First-principles data

| formula | space group | method | result |
|---|---|---|---|
| hexagonal BiPtBa | #187 | r2SCAN+rVV10 | avg. Bader charge (Ba) 1.33 e; avg. Bader charge (Pt) -1.09 e; avg. Bader charge (Bi) -0.25 e |
| tetragonal BiGa2Ag2 | #139 | r2SCAN | avg. Bader charge (Ag) -0.29 e; avg. Bader charge (Ga) 0.20 e; avg. Bader charge (Bi) 0.17 e |
| monoclinic VSI | #11 | r2SCAN+rVV10 | avg. Bader charge (V) 1.46 e; avg. Bader charge (S) -1.02 e; avg. Bader charge (I) -0.44 e |
| triclinic MnCs3O3 | #2 | r2SCAN+U | avg. Bader charge (Cs) 0.80 e; avg. Bader charge (Mn) 1.61 e; avg. Bader charge (O) -1.33 e |
| orthorhombic Bi2AlLiRb2 | #72 | r2SCAN+rVV10 | avg. Bader charge (Rb) 0.71 e; avg. Bader charge (Li) 0.87 e; avg. Bader charge (Al) 1.34 e; avg. Bader charge (Bi) -1.82 e |
| trigonal Ca2Sr4Ba9 | #164 | r2SCAN | avg. Bader charge (Ba) 0.27 e; avg. Bader charge (Sr) -0.07 e; avg. Bader charge (Ca) -1.07 e |
| orthorhombic RhBa2Sb | #38 | r2SCAN+rVV10 | avg. Bader charge (Ba) 1.15 e; avg. Bader charge (Rh) -1.19 e; avg. Bader charge (Sb) -1.11 e |
| rhombohedral Pu3CeK4S8 | #166 | r2SCAN+rVV10 | avg. Bader charge (K) 0.80 e; avg. Bader charge (Ce) 1.87 e; avg. Bader charge (Pu) 1.82 e; avg. Bader charge (S) -1.32 e |